First-principles data

Crystal  System  Functional  Lowest Wiberg bond order from Ru to the ligand's phenolic O  Highest Wiberg bond order from Ru to the ligand's phenolic O  Wiberg bond order of the Ru–hydroxide bond  Smallest Ru–O(water) Wiberg bond index (WBI)  Highest Wiberg bond index (WBI) between Ru and a coordinated water molecule
aqueous [Ru(C6H4O2)(OH)(H2O)3]  octahedral, doublet, ligand bound by 2 phenolic O; ligand, in any protonation state: catecholate  ωB97M-V/SMD//B3LYP-D4 with no outer waters  0.47  0.61  0.67  0.24  0.26